Calculated properties

optB88-vdW predicts that a neutral Sn-on-Ge antisite (site 6 of 6) in SnGe3 in C2/m (32-atom cell, Sn-rich) (remark: doubtful: it includes the strain energy of another functional's geometry) has a formation energy of 0.37 eV.
r2SCAN meta-GGA predicts that the neutral Co vacancy in Co-Pd-Al compound Co2PdAl3 in P4/mmm (relative to the pure elements, supercell of 24 atoms) has a formation energy of 1.35 eV.
SCAN+rVV10 gives a neutral P vacancy (site 3 of 5) in In6P5Sb in P3m1 (36-atom cell, from the pure elements) (remark: doubtful: it includes the strain energy of another functional's geometry) a formation energy of 2.47 eV.
DFT (PBEsol) gives a neutral Mn-on-Ge antisite in MnPt7Ge2Bi2 in I4/mmm (relative to the pure elements, supercell of 24 atoms) a formation energy of 2.26 eV.
rVV10 gives the neutral Se vacancy (site 5 of 8) in tantalum tin platinum selenide TaSnPt2Se8 in Pm (relative to the pure elements, supercell of 24 atoms) a formation energy of 1.41 eV.
DFT (PBEsol) gives the neutral In vacancy (site 3 of 3) in Au-In-Sn compound Au2In3Sn in P-4m2 (relative to the pure elements, supercell of 24 atoms) (remark: doubtful) a formation energy of 0.91 eV.
r2SCAN meta-GGA gives a neutral S-on-Se antisite (site 2 of 2) in Cd7S4Se2Te in R3m (relative to the pure elements, supercell of 42 atoms) a formation energy of -0.13 eV.
HSE06 hybrid DFT predicts that a neutral Pd-on-Sc antisite in Sc3Rh2PdGa3 in P31m (27-atom cell, from the pure elements) (remark: doubtful: it includes the strain energy of another functional's geometry) has a formation energy of 0.98 eV.
DFT (PBEsol) predicts that a neutral Ga-on-Co antisite in Ba-Co-Ga compound BaCo2Ga3 in Cmcm (relative to the pure elements, supercell of 24 atoms) has a formation energy of 0.24 eV.
vdW-DF-C09 gives neutral interstitial N in titanium indium nitride Ti3InN in Cmmm (relative to the pure elements, supercell of 30 atoms) (remark: doubtful: it includes the strain energy of another functional's geometry) a formation energy of -2.28 eV.
r2SCAN meta-GGA predicts that a neutral O interstitial in Mg4La2IrCu in Amm2 (24-atom cell, from the pure elements) has a formation energy of -5.01 eV.
DFT-LDA predicts that a neutral Ga-on-P antisite in Ga4Al2PAs5 in R3 (relative to the pure elements, supercell of 48 atoms) (remark: doubtful: it includes the strain energy of another functional's geometry) has a formation energy of 2.23 eV.
PET-OMat-S (machine-learned potential) predicts that a neutral In vacancy (site 2 of 5) in In5Al3P7As in R3m (64-atom cell, from the pure elements) has a formation energy of 3.96 eV.
r2SCAN meta-GGA predicts that the neutral Zr vacancy in Zr-Bi compound Zr4Bi3 in I-43d (supercell of 28 atoms, under zirconium-rich conditions) has a formation energy of 0.63 eV.
BEEF-vdW gives the neutral N interstitial in uranium cobalt arsenide UCoAs2 in P4/nmm (relative to the pure elements, supercell of 32 atoms) (remark: doubtful: it includes the strain energy of another functional's geometry) a formation energy of 0.79 eV.
r2SCAN+SOC predicts that neutral interstitial Ge in SnGe4O9 in C2 (relative to the pure elements, supercell of 28 atoms) (remark: doubtful: it includes the strain energy of another functional's geometry) has a formation energy of 1.69 eV.
MACE-MPA-0 (machine-learned potential) gives a neutral Y vacancy in YNiSi in I41md (30-atom cell, from the pure elements) a formation energy of 4.27 eV.
DFT (PBEsol) gives the neutral Zr vacancy in zirconium chromium boride ZrCrB in P4/nmm (relative to the pure elements, supercell of 24 atoms) a formation energy of 4.95 eV.
DFT (PBEsol) predicts that a neutral C-on-Si antisite in V4AuSiC2 in P-6m2 (32-atom cell, from the pure elements) has a formation energy of 2.98 eV.
r2SCAN+D3(BJ)-ATM gives the neutral C interstitial in iridium indium oxide IrIn8O8 in I4/mmm (relative to the pure elements, supercell of 34 atoms) (remark: doubtful: it includes the strain energy of another functional's geometry) a formation energy of 1.22 eV.
DFT-LDA gives a neutral Sn vacancy in SnGe5 in P-3m1 (36-atom cell, Ge-rich) (remark: doubtful: it includes the strain energy of another functional's geometry) a formation energy of 1.08 eV.
DFT-LDA gives a neutral Pd-on-Pt antisite in Fe-Pt-Pd-Cu compound FePtPdCu in I-4m2 (relative to the pure elements, supercell of 32 atoms) (remark: doubtful: it includes the strain energy of another functional's geometry) a formation energy of 0.27 eV.
vdW-DF predicts that the neutral Li vacancy (next to 4 Ga and 4 Li) in Li-Rh-Ga compound Li2RhGa in F-43m (relative to the pure elements, supercell of 32 atoms) (remark: doubtful: it includes the strain energy of another functional's geometry) has a formation energy of 0.72 eV.
DFT (PBEsol) predicts that the neutral Ru vacancy in glaserite-type Rb3NaRu2O8 (relative to the pure elements, supercell of 42 atoms) has a formation energy of 9.91 eV.